First-principles data

compound & case & functional & remark & thermochemical onset at 0 K [eV] \\
\hline
gas-phase dissociative electron attachment e⁻ + MeCpH → MeCp + H⁻ & parent molecule: 1-methylcyclopentadiene & CCSD(T)//ωB97X-D3(BJ) & not checked against measurements & 2.73 \\
the gas-phase dissociative electron attachment e⁻ + CrO2(OH) → CrO(OH)⁻ + O & - & B2GP-PLYP-D3(BJ)//ωB97X-D3(BJ) & not checked against measurements; spin-contaminated & 2.61 \\